Calculated properties

Crystal	Symmetry	System	experiment	Functional	Remark	Result
orthorhombic BaSr3Zr2O8	Amm2, No. 38	-	-	SevenNet-0 (machine-learned potential)	-	E_f -3.1 eV per atom
ZnSe	-	slab model of the (110) surface, t ≈ 12 Å, outermost Se atoms replaced with Te	-	HSE06@PBE	-	calculated band gap Eg 2.3 eV
rhombohedral KYF4(11-20) slab	R-3m, No. 166	5.9-Å-thick slab	-	HSE06@PBE	-	calculated band gap Eg 8.4 eV
trigonal Ga3PAsSb	P3m1, No. 156	neutral P-on-Ga antisite (PGa) (next to 1 P and 3 Sb), 24-atom host supercell, chemical potentials taken from the elemental phases	-	PET-OMat-S (machine-learned potential)	-	defect formation energy 1.5 eV
β-Si3N4	-	C substitutional on N (CN) (site 1 of 2), 1 in every 16 substituted	-	GGA-PBEsol	doubtful: it includes the strain energy of another functional's geometry	energy of substitution 3.8 eV
monoclinic Ge2NPO	Cc, No. 9	-	-	MACE-MPA-0 (machine-learned potential)	-	E_f -0.4 eV per atom
HfZrO4	Pmmn	(100) surface, 3.6 Å film	-	HSE06@PBE	-	calculated lowest direct band-gap energy E_dir 5.568 eV
NbVW2S7Se	Pm	-	-	optB88-vdW	-	E_f -1.0 eV per atom
monoclinic MgGeO3(100) slab	C2/m, No. 12	18.5-Å-thick slab	-	RPBE	-	electron affinity (EA) 5.2 eV
tetragonal ZrOS	P4/nmm	(100) surface, 10.7 Å film	-	GGA-PBEsol	-	surface energy per unit area 1.0 J/m2
orthorhombic Sc2GaN3(010) slab	Immm, No. 71	8.9-Å-thick slab	-	revTPSS	-	calculated band gap Eg 0.9 eV
Rh(001) slab	-	23.0-Å-thick slab	Rh (Fm-3m): work function 4.98 eV (thermionic)	GGA-PBE	-	work function Φ 5.1 eV